{"formula": "gas-phase reaction e + IrCl(PF3)2 → PF3⁺ + IrCl(PF3) + 2e", "xc": "r2SCAN-D4//ωB97X-D3(BJ)", "remark": "not checked against measurements; includes a large, rough spin-orbit shift", "thermochemical threshold at 0 K [eV]": 13.88}
{"formula": "gas-phase dissociative electron attachment e⁻ + ZnMe(NCO) → Zn(NCO)⁻ + CH3", "xc": "PBE0-D3(BJ)//ωB97X-D3(BJ)", "remark": "not checked against measurements", "thermochemical threshold at 0 K [eV]": 1.07}
{"formula": "outward diffusion of O at the Al(111) surface", "case": "2.0 O atoms/nm², from its most stable site up to 2.15 Å deep to that on the surface", "xc": "RPBE + harmonic transition-state theory on rescaled rev-vdW-DF2 geometries and vibrations", "log₁₀ rate constant (s⁻¹) at 200 °C": 2.4, "log₁₀ rate constant (s⁻¹) at 300 °C": 4.3, "log₁₀ rate constant (s⁻¹) at 400 °C": 5.6}
{"formula": "transition state of the gas-phase reaction MoOF4 + B(OH)(OSiH3)2 → MoO(OB(OSiH3)2)F3 + HF", "case": "singlet path; second reactant: a molecular model of boron's hydroxyl; surface modeled: silica", "xc": "ωB97X-D3(BJ)", "H-F distance (forming bond) [Å]": 1.21, "Mayer bond order of the developing hydrogen–fluorine bond": 0.42}
{"formula": "free pair of neutral magnesium and rubidium atoms", "case": "minimum-energy electronic state among those found", "xc": "scalar-relativistic r2SCAN", "highest occupied one-electron energy level at an internuclear separation of 3 Å [eV]": -2.42, "highest occupied one-electron energy level at an internuclear separation of 3.25 Å [eV]": -2.44, "highest occupied one-electron energy level at an internuclear separation of 3.5 Å [eV]": -2.47}
{"formula": "one W atom on free-standing pristine monolayer 1H-WSe2, at 4% biaxial tension", "xc": "RPBE on r2SCAN+rVV10 geometries", "remark": "the same calculation in r2SCAN+rVV10 missed its lab check", "E_b at the lowest-energy site, relative to the free atom (positive = bound) [eV]": 4.04}
{"formula": "fourth intermediate in the aqueous cleavage of the Si-N bond of Si(NH2)3-NHSiH3 (a cluster model of silicon nitride) by acid hydrolysis with H3O⁺", "case": "3 further explicit waters, etchant at 1 mol/L, associative path; at this point: adduct", "xc": "B3LYP-D4/C-PCM", "interatomic distance r(Si-N) for the bond to the departing group [Å]": 1.784}
{"formula": "tungsten", "sg": "Im-3m", "case": "(111) biaxial tension, equal in-plane strains, zero out-of-plane normal stress", "xc": "RPBE", "remark": "past the first instability in r2SCAN", "mean in-plane Cauchy stress at a biaxial strain of 24% [GPa]": 45.5}
{"formula": "V_O in a-Ga-Zn-O (Ga:Zn = 1:5)", "case": "E_F at CBM, ½O2 as reference state, 150-atom structure no. 6", "xc": "HISS", "remark": "a learned potential made the glass; not checked against measurements; corrected for the glass's own relaxation", "formation energy E^f[X^q] of the lowest-energy site, q = +2 [eV]": 3.50}
{"formula": "aqueous cleavage of the Si-Sb bond of SiH2(OH)-SbH2 (a cluster model of antimony-doped silicon) by HF2⁻", "case": "3 extra explicit H2O, [etchant] = 1 M, associative pathway", "xc": "ωB97M-V/C-PCM//B3LYP-D4", "remark": "this method missed its lab check; the change with temperature is unreliable; the vibrations don't confirm a saddle", "base-10 logarithm of the per-bond Eyring rate in s⁻¹ at 80 °C and an etchant concentration of 1 mol L⁻¹": 4.4}
{"formula": "gaseous GeFBr", "case": "name: bromofluorogermylene", "xc": "ωB97M-V//ωB97X-D3(BJ)", "Ge 4p character of the added electron's orbital in the geometry-optimised anion [%]": 87, "Br 4p character of the added electron's orbital in the geometry-optimised anion [%]": 6, "F 2p character of the added electron's orbital in the geometry-optimised anion [%]": 4, "r_rms (added-electron orbital, anion at its optimized geometry) [Å]": 2.0}
{"formula": "AlIr", "sg": "Pm-3m", "case": "randomly distributed O interstitials, concentration of 11.8 per 100 host sites", "xc": "PBEsol", "remark": "a cell changed shape, which a film might not allow; not fully relaxed", "d_min(O–O) [Å]": 2.33, "smallest separation between any oxygen atom and its nearest aluminum neighbour [Å]": 1.77, "smallest separation between any oxygen atom and its nearest iridium neighbour [Å]": 1.96, "d_min(Al–Al) [Å]": 2.67, "smallest separation between any aluminum atom and its nearest iridium neighbour [Å]": 2.30, "d_min(Ir–Ir) [Å]": 2.67}
{"formula": "surface reaction SiH2I2(ads) → SiHI2(ads) + H(ads) on Ni/Si-terminated NiSi(111) with 2.6 Si adatoms per nm²", "case": "surface cell area 1.16 nm²", "xc": "optB88-vdW//rev-vdW-DF2", "remark": "not checked against measurements", "reaction energy at infinite separation of the adsorbed species [eV]": -0.70}
{"formula": "O-site N dopant in amorphous InGaZnO (In/Ga/Zn = 2/3/1)", "case": "O site originally coordinated by two Ga (1.95, 2.12 Å) and two In (2.13, 2.30 Å), Fermi level at the CBM, relative to ½N2 and ½O2", "xc": "DD-PBE0", "remark": "a learned potential made the glass; not checked against measurements, and a related check on crystals missed; one site in one model", "defect formation energy E^f[X^q] for q = +1 [eV]": 6.02, "defect formation energy E^f[X^q] for q = -1 [eV]": 3.17}
{"formula": "CHCCHCC* dissociation to CCCHCC* + H* on the NiAl(110) surface exposing both Al and Ni", "xc": "optB88-vdW//rev-vdW-DF2", "remark": "the same calculation in rev-vdW-DF2 missed its lab check", "forward activation barrier from the adsorbed reactant [eV]": 1.07}
{"formula": "F atom transfer from adsorbed SiF2I2 to the Si-terminated C54-TiSi2(111) surface, leaving SiFI2*", "xc": "r2SCAN+rVV10//rev-vdW-DF2", "remark": "the same calculation in rev-vdW-DF2 missed its lab check; a lower path, on which other bonds change too, may exist; only an estimate, as no saddle converged", "forward activation barrier from the adsorbed reactant [eV]": 0.99, "apparent activation energy relative to the gas-phase reactant [eV]": 0.51}